First-principles data

When Pt (Fm-3m) is measured, the shear modulus is 64 GPa (approximate, depends on sample preparation), the Young's modulus is 169 GPa (polycrystal, 293 K, annealed at 700 °C, dynamic), the C11 is 346.7 GPa (fcc, 298 K) and the C12 is 250.7 GPa (single crystal, 300 K). According to GGA-PBE, face-centered cubic Pt has a density of states within about 0.2 eV of the Fermi level of 1.901 states/eV per atom, a mean Fermi velocity of 4.076 10⁵ m/s, a shear modulus (Hill average) of 53.86 GPa, a Young's modulus (Hill average) of 150.7 GPa, an elastic constant C11 of 306.8 GPa and an elastic constant C12 of 220.0 GPa.
According to rigid-ion Morse (force field), GeTiO4 in P-3m1 (P-3m1 order with 62% unlike pairs) has a volume of 22.0 Å³/atom.
According to GFN1-xTB (tight binding), CoNi3Si4 in Pm (+4.5% biaxial strain in the (010) plane) has an energy relative to the unstrained cell of 17.52 meV/atom and a mean in-plane stress, positive in tension of 4.944 GPa.
At the PET-OMat-S (machine-learned potential) level, Ni₃Pd in P6̄m2, hexagonal shows a lowest optical phonon at the zone centre (negative if imaginary) of 73.23 cm⁻¹.